Simulation summary

Formula	Symmetry	System	Method	Remark	Result
HfO2(-111) (monoclinic, clean surface)	-	I atom (in I3Si; bonded to Si) of reacted SiI4 (split into I3Si (on Hf and O) and I (on Hf)), surface coverage 0.76 nm⁻²	r2SCAN on r2SCAN+rVV10 geometries	other products may be lower	net Bader charge of the iodine atom in the ground state -0.49 e; final-state Bader charge of I, including the core-hole charge 0.13 e; Bader electron gain ΔN of the adsorbate in response to core ionization (overestimates the transferred charge) 0.16
NiAl intermetallic	Pm-3m, no. 221	point defect I_{i}, preferred site: substitutional I_Al with an Al_Ni antisite and an off-lattice Ni, nearest neighbours of I: 9 Ni, 6 Al	r²SCAN	-	q_Bader(I) -0.28 e; Bader atomic volume of iodine 19.6 Å3